{"compound": "AgGaGeSiP4", "space_group": "I-4", "system": "(100) surface", "method": "r2SCAN+rVV10", "specific surface energy [J/m^2]": 0.94}
{"compound": "CdZrSnS4", "space_group": "Imma", "system": "(211) surface", "method": "r2SCAN+rVV10", "specific surface energy [J/m^2]": 0.39}
{"compound": "tetragonal LiAgHg2CdTe4 (112) surface", "space_group": "P-42m, #111", "method": "r2SCAN+rVV10", "specific surface energy [J/m^2]": 0.36}
{"compound": "orthorhombic Rb2CuVO4 (010) surface", "space_group": "Pmn2_1, #31", "method": "r²SCAN", "specific surface energy [J/m^2]": 0.17}
{"compound": "Ti2C", "space_group": "Fd-3m", "system": "(100) surface", "method": "r²SCAN", "specific surface energy [J/m^2]": 2.06}
{"compound": "tetragonal ThSnN (101) surface", "space_group": "P4/nmm, #129", "method": "r2SCAN+rVV10", "specific surface energy [J/m^2]": 1.06}
{"compound": "cubic GaSn7 (210) surface", "space_group": "P-43m, #215", "method": "r²SCAN", "specific surface energy [J/m^2]": 0.68}
{"compound": "cubic La3Bi3O11 (100) surface", "space_group": "Pn-3, #201", "method": "r²SCAN", "remark": "perhaps lowered by a distortion", "specific surface energy [J/m^2]": 0.48}
{"compound": "monoclinic Ti3Ru2OsP3 (21-1) surface", "space_group": "Cm, #8", "method": "r2SCAN+rVV10", "specific surface energy [J/m^2]": 2.27}
{"compound": "rhombohedral K4Zn7Sn6Sb10 (0001) surface", "space_group": "R3m, #160", "method": "r²SCAN", "remark": "may be polar", "specific surface energy [J/m^2]": 0.45}
{"compound": "orthorhombic Ca2WO5 (100) surface", "space_group": "Pna2_1, #33", "method": "r2SCAN+U", "specific surface energy [J/m^2]": 0.77}
{"compound": "tetragonal ordered TcGa0.5Al0.5Ge (103) surface", "space_group": "P4mm, #99", "method": "r²SCAN", "remark": "may be polar", "specific surface energy [J/m^2]": 2.01}
{"compound": "trigonal Zr7B2N6 (10-15) surface", "space_group": "P-3m1, #164", "method": "r²SCAN", "specific surface energy [J/m^2]": 1.71}
{"compound": "hexagonal YNb3O6 (0001) surface", "space_group": "P6_322, #182", "method": "r²SCAN", "specific surface energy [J/m^2]": 1.72}
{"compound": "Fe7Co2", "space_group": "P-3m1", "system": "(12-33) surface", "method": "r²SCAN", "specific surface energy [J/m^2]": 2.78}
{"compound": "orthorhombic LiSc2O3 (130) surface", "space_group": "Immm, #71", "method": "r²SCAN", "specific surface energy [J/m^2]": 1.09}
{"compound": "cubic RhPtAl2 (331) surface", "space_group": "Fm-3m, #225", "method": "PBEsol", "specific surface energy [J/m^2]": 1.55}
{"compound": "Cu2Mg5Cd3I18", "space_group": "P321", "system": "(03-32) surface", "method": "r2SCAN+rVV10", "remark": "perhaps lowered by a distortion", "specific surface energy [J/m^2]": 0.16}
{"compound": "Rb3Cu5Se5", "space_group": "P4/nmm", "system": "(001) surface", "method": "r2SCAN+rVV10", "specific surface energy [J/m^2]": 0.12}
{"compound": "monoclinic TiV2C3 (10-1) surface", "space_group": "C2/m, #12", "method": "r²SCAN", "specific surface energy [J/m^2]": 1.48}
{"compound": "tetragonal ordered MgSe0.5S0.5 (110) surface", "space_group": "I-42d, #122", "method": "r²SCAN", "specific surface energy [J/m^2]": 0.60}
{"compound": "tetragonal Sc3S4 (100) surface", "space_group": "I4/mmm, #139", "method": "r²SCAN", "specific surface energy [J/m^2]": 0.52}
{"compound": "Mg2HgSe3", "space_group": "Cc", "system": "(010) surface", "method": "r2SCAN+rVV10", "specific surface energy [J/m^2]": 0.47}
{"compound": "Ca9In3O2", "space_group": "P-3m1", "system": "(0001) surface", "method": "r²SCAN", "specific surface energy [J/m^2]": 0.75}
{"compound": "orthorhombic Y2VO5 (010) surface", "space_group": "Pnma, #62", "method": "r²SCAN", "specific surface energy [J/m^2]": 1.09}
{"compound": "monoclinic BaMnFeF7 (111) surface", "space_group": "P2_1/c, #14", "method": "r2SCAN+U", "specific surface energy [J/m^2]": 0.52}
{"compound": "trigonal LaCu2BS4 (11-22) surface", "space_group": "P3_121, #152", "method": "r²SCAN", "specific surface energy [J/m^2]": 0.63}
{"compound": "KTaSi2O7", "space_group": "P4bm", "system": "(100) surface", "method": "r²SCAN", "specific surface energy [J/m^2]": 1.40}
{"compound": "cubic LiCd3 (110) surface", "space_group": "Pm-3m, #221", "method": "LDA", "specific surface energy [J/m^2]": 0.80}
{"compound": "Ba3O", "space_group": "P63/mcm", "system": "(11-20) surface", "method": "r2SCAN+rVV10", "specific surface energy [J/m^2]": 0.36}
{"compound": "tetragonal KAcS2 (001) surface", "space_group": "P4/mmm, #123", "method": "r2SCAN+rVV10", "specific surface energy [J/m^2]": 0.43}
{"compound": "Na5LiAl2F12", "space_group": "R3", "system": "(0001) surface", "method": "r²SCAN", "remark": "may be polar", "specific surface energy [J/m^2]": 0.78}